Computed values

* Fe13Ge3 [Pm-3m], (111) surface, ending in half a plane of Fe over 4 Fe and 4 Fe and, on the other side, ending in half a plane of Fe over FeGe3: DFT-r2SCAN mean surface energy 2.14 J/m², mean tensile surface stress averaged over directions 1.5 N/m